First-principles data

PBEsol gives Be2BPN4 (I-4) a calculated band gap of 3.64 eV.

G0W0 with spin-orbit coupling predicts that Mg3W4Se8Br6 (P312) has a calculated band gap of 1.85 eV.

r2SCAN+U gives Mg9V2O12 (C2/m) a calculated band gap of 1.21 eV.

DD-r2SCANH with spin-orbit coupling gives Cs2 O4 Pb1 Ti1 (R-3m) a calculated band gap of 6.04 eV.

HSE06 predicts that La8 Mo1 O48 Sb7 Ti7 W1 (P312) has a calculated band gap of 1.26 eV.

r2SCAN predicts that B3 Bi2 In2 Li1 Nb6 (P-3m1) has a calculated band gap of 0.00 eV.

DD-r2SCANH with spin-orbit coupling predicts that bismuth orthoborate (P2_1/c) has a calculated band gap of 4.55 eV.

r2SCAN predicts that O7 Sn1 V2 (Pa-3) has a calculated band gap of 3.15 eV.

HSE06 gives Sr2TmSbO6 (P21/c) (remark: 4f levels left out) a calculated band gap of 5.69 eV.

r2SCAN gives Co3 Pd2 Ru1 (P-3m1) a calculated band gap of 0.00 eV.

HSE06 gives Al2 Mg3 N4 (C2/c) a calculated band gap of 4.13 eV.

HSE06 predicts that Au1 Ba7 Cu8 O48 Si16 (P1) has a calculated band gap of 2.44 eV.

HSE06 gives Ba1 O4 Sc1 Y1 (Pnma) a calculated band gap of 4.66 eV.

HSE06 predicts that KBi2OS2Cl (P4/nmm) has a calculated band gap of 1.42 eV.

DD-RSH-CAM with spin-orbit coupling predicts that As6 Hg1 Si3 Zn2 (Fdd2) has a calculated band gap of 1.59 eV.

HSEsol predicts that Cd2 O12 Pd1 Pt1 Sm4 (P-1) (remark: 4f levels left out) has a calculated band gap of 2.75 eV.

HSE06 predicts that Au1 Cs1 Cu11 O16 Sr3 (C2/m) has a calculated band gap of 2.17 eV.

r2SCAN predicts that C3 Ga2 Hf6 Pb3 (R-3m) has a calculated band gap of 0.00 eV.

HSE06 predicts that Cd4 Nb3 O14 Sb1 (R-3m) has a calculated band gap of 3.50 eV.

G0W0 with spin-orbit coupling predicts that Na3Mg2NbO6 (C2/m) has a calculated band gap of 6.36 eV.

HSE06 gives Na1 S4 Si1 Sr4 (P-42_1m) a calculated band gap of 0.78 eV.

Experimentally, MoSe2 (P63/mmc) has a band gap of 1.09 eV (2H, bulk). HSE06 predicts that 2H-molybdenum diselenide has a calculated band gap of 1.48 eV.

HSE06 predicts that Ca1 Nb2 Se4 (Pbcm) has a calculated band gap of 1.01 eV.

r2SCAN+rVV10 predicts that F4 K3 O2 Ti1 Tl1 (I4mm) has a calculated band gap of 1.81 eV.